First-principles data

monoclinic Ba₄Sb₂O (space group P2₁/m)
functional: HSE06
calculated band gap: 1.43 eV

C16H19NO4 (space group P21)
functional: r²SCAN+SOC
valence-band spin-splitting energy: 0.00 meV
CB spin splitting: 0.00 meV

tetragonal Li₆Po₂Se (space group I4/mmm)
functional: HSE06
calculated minimum direct band gap: 2.80 eV
calculated band gap including spin-orbit coupling: 2.07 eV
calculated smallest same-k valence-to-conduction gap with SOC: 2.07 eV

monoclinic PaAc₂Tl₂S₆ (space group C2/m)
functional: r²SCAN+rVV10
b-axis hole mass m_h,b: 32 m_0
valence-band hole effective mass at an angle of 6° to a: 32 m_0

Mg8IrPt2 (space group C2/m)
functional: r2SCAN
interband ε_2 at 3 eV: 9.8
interband ε_2 at 5 eV: 3.7

orthorhombic Rh₂CaB₂ (space group Fddd)
functional: r2SCAN
modulus of rigidity: 57.4 GPa
Young's modulus (Y): 154 GPa
Poisson's coefficient ν: 0.34
ρ: 6.19 g/cm^3
bulk modulus: 162 GPa
universal anisotropy index A^U: 1.2

Na3Y3TeS8 (space group R-3m)
functional: r2SCAN
mean Na Bader volume: 9.4 Å³
mean Y Bader volume: 14.4 Å³
mean Te Bader volume: 19.3 Å³
mean S Bader volume: 33.4 Å³

orthorhombic PdDyAs (space group Pnma)
functional: r2SCAN
lightness in the CIE L*a*b* color space: 74
a*: 0.00
CIE 1976 b* coordinate: 2
CIELAB chroma C*: 2

Al₂MnO₄ spinel
functional: r2SCAN
Néel temperature: 70 K
T_MF: 121 K
paramagnetic Curie temperature θ_p: -158 K
spin-wave bandwidth: 12 meV
largest spin-wave velocity: 3.7 km/s
experimental value: Néel temperature = 40 K (spinel), Curie-Weiss temperature = -150 K (spinel)

MgIrZnSi (space group P63mc)
functional: r2SCAN
compression modulus: 140 GPa

tetragonal Ir₁₂HfSc₃ (space group P4/mmm)
functional: r2SCAN
real part of the relative permittivity at 633 nm: -6.8
imaginary part of the dielectric function at 633 nm: 28

Ba4TiIrO8 (space group Cmmm)
functional: r2SCAN
volume per atom: 15.4 A^3/atom

triclinic V₆O₅F₁₉ (space group P1)
functional: r²SCAN+U+rVV10
V 3d PDOS per atom integrated over occupied states: 2.7
V 3d-band center vs. VBM (occupied states): -4.66 eV
O 2p PDOS per atom integrated over occupied states: 4.5
O 2p-band center vs. VBM (occupied states): -3.34 eV
F 2p PDOS per atom integrated over occupied states: 5.5
F 2p-band center vs. VBM (occupied states): -3.84 eV

orthorhombic UPO₄F (space group Pnma)
functional: r²SCAN+U shifted to the HSE06 gap
optical absorption edge at 1 μm⁻¹ (direct transitions only): 3.43 eV
calculated absorption onset relative to the band gap: 0.07 eV
optical absorption edge at 10 μm⁻¹ (direct transitions only): 5.39 eV
coefficient of direct absorption for 589 nm light: 0.00 per μm
ideal solar conversion efficiency of a 0.5 micron thick PV cell without phonon-assisted absorption: 1.4 %

Co3NiAs4 (space group Pm)
functional: r2SCAN
single-crystal elastic constant C44: 56.4 GPa
single-crystal elastic constant C55: 101 GPa
single-crystal elastic constant C66: 98.0 GPa
single-crystal elastic constant C15: 2.5 GPa
single-crystal elastic constant C25: 1.8 GPa
single-crystal elastic constant C35: 1.4 GPa

tetragonal Sn₆Ni₄Y (space group I4̄2m)
functional: r2SCAN
mean Y Bader volume: 16.6 Å³
mean Ni Bader volume: 14.3 Å³
mean Sn Bader volume: 23.2 Å³

monoclinic Sc₂RbCl₆ (space group C2/m)
functional: r²SCAN+rVV10
b-axis hole mass m_h,b: 5.8 m_0
hole effective mass along [101̄]: 15 m_0

rhombohedral AlNi₄Si₃ (space group R3)
functional: r2SCAN
bare conduction-electron plasma energy E_p: 3.12 eV
lowest bulk plasmon energy: 20.86 eV
fraction of incident sunlight absorbed by an opaque specimen: 45 %
visible light transmittance of a 10 nm film: 18 %
width of the hyperbolic region: 0.00 eV
mean imaginary dielectric constant ε₂ due to interband transitions at wavelengths of 800 to 2500 nm: 32

Co2FeSi (space group P4/mmm)
functional: r2SCAN
nearest-neighbour bond length d(Co–Si): 2.40 angstrom
nearest-neighbour bond length d(Co–Fe): 2.45 angstrom

monoclinic V₈MgO₂₀ (space group Pm)
functional: r²SCAN+U+rVV10
fractional change in magnetic moment per fractional change in volume: 0.26
bulk modulus: 47.9 GPa

monoclinic InBiK₂S₄ (space group P2/m)
functional: r²SCAN+rVV10
electron density-of-states effective mass: 0.32 m_0
conduction band effective density of states N_c at 300 K: 4.5e+18 per cm³
energy separation to the next conduction band: 0.52 eV
m_h*: 1.4 m_0
m_h* (DOS): 3.4 m_0
valence band effective density of states N_v at 300 K: 1.6e+20 per cm³

tetragonal Re₄YSi₂ (space group P4₂/mnm)
functional: r2SCAN
interband ε_2 at 0.5 eV: 24
interband ε_2 at 0.75 eV: 14
interband ε_2 at 1 eV: 19
interband ε_2 at 1.25 eV: 21
interband ε_2 at 1.5 eV: 19
interband ε_2 at 2 eV: 19

tetragonal Zn₂AgPt (space group P4/mmm)
functional: r2SCAN
D(E_F): 0.21 per eV per atom

orthorhombic CuAg₂RbSe₂ (space group Pnnm)
functional: r²SCAN+rVV10
energy above hull (E_hull): 73 meV per atom
cohesive energy E_c: 3.24 eV/atom
ρ: 5.69 g/cm^3